First-principles data

With transition-state theory on r2SCAN+rVV10, we obtain for a single Mo adatom on Mo(110) with 25% of the surface-layer atoms replaced by Sb (remark: not checked against measurements; the added element's arrangement is assumed; the prefactor is assumed, and may be tenfold off) an adatom-surface atom exchange rate per path at 25 °C of 2.4e+06 s⁻¹, an adatom-surface atom exchange rate per path at 100 °C of 5.9e+07 s⁻¹, an adatom-surface atom exchange rate per path at 250 °C of 2.4e+09 s⁻¹ and an adatom-surface atom exchange rate per path at 400 °C of 2e+10 s⁻¹. With transition-state theory on PBEsol with r2SCAN+rVV10's prefactor, we obtain for a single Mo adatom on Cu(111) with Ti in a quarter of its top layer (remark: not checked against measurements; the added element's arrangement is assumed; the prefactor is assumed, and may be tenfold off) an adatom-surface atom exchange rate per path at 25 °C of 10 s⁻¹, an adatom-surface atom exchange rate per path at 100 °C of 2400 s⁻¹, an adatom-surface atom exchange rate per path at 250 °C of 1.2e+06 s⁻¹ and an adatom-surface atom exchange rate per path at 400 °C of 3.6e+07 s⁻¹. Calculations on a single W adatom on one layer of pseudomorphic Pd on Ru(0001) with transition-state theory on PBEsol with r2SCAN+rVV10's prefactor (remark: not checked against measurements; functionals disagree on its spin; the added element's arrangement is assumed; the prefactor is assumed, and may be tenfold off) yield an adatom-surface atom exchange rate per path at 25 °C of 0.00056 s⁻¹, an adatom-surface atom exchange rate per path at 100 °C of 0.74 s⁻¹, an adatom-surface atom exchange rate per path at 250 °C of 2700 s⁻¹ and an adatom-surface atom exchange rate per path at 400 °C of 250000 s⁻¹. Calculations on a single tungsten adatom on a pseudomorphic palladium monolayer on tungsten (110) with transition-state theory on PBEsol with r2SCAN+rVV10's prefactor (remark: not checked against measurements; the added element's arrangement is assumed; the prefactor is assumed, and may be tenfold off; only a scale, as the barrier is under 3 kT) yield an adatom-surface atom exchange rate per path at 400 °C of 3.7e+11 s⁻¹. With transition-state theory on r2SCAN+rVV10, we obtain for a single Ru adatom on two layers of pseudomorphic Cu on Rh(111) (remark: not checked against measurements; the program warned about an electronic state; the slab's magnetism may be an artefact; the added element's arrangement is assumed; the prefactor is assumed, and may be tenfold off) an adatom-surface atom exchange rate per path at 25 °C of 1.5e+06 s⁻¹, an adatom-surface atom exchange rate per path at 100 °C of 4.1e+07 s⁻¹, an adatom-surface atom exchange rate per path at 250 °C of 1.9e+09 s⁻¹ and an adatom-surface atom exchange rate per path at 400 °C of 1.7e+10 s⁻¹.